When 4H-SiC, doped with 10^19.6 cm⁻³ Al, grown at 1800 °C with anion share 1 and 10^−1 bar of hydrogen, annealed at 1200 °C is calculated with HSE06 defect energies in mass action (remark: hydrogen from H2 or its compound with the anion, whichever gives it the lower chemical potential; in holes, at the solubility limit), the base-10 logarithm of the doping limit per cm³ is 18.66.

We ran VASP (PBEsol with hybrid band edges) on Nb-doped WS2 (10^20 cm⁻³) grown at 900 °C with an anion share of 0.4 (remark: in holes, at the solubility limit) and found that its base-10 logarithm of the doping limit per cm³ is 19.43.

When P-doped ZnTe (10^17 cm⁻³) grown at 700 °C with an anion share of 0.5 is calculated with our DFT code (r2SCAN) (remark: in holes, at the solubility limit), the base-10 logarithm of the doping limit per cm³ is 19.71.

When Ga-doped Ge (10^19.8 cm⁻³) grown at 840 °C is calculated with VASP (PBEsol with hybrid band edges) (remark: in holes, at the solubility limit), the base-10 logarithm of the doping limit per cm³ is 20.62.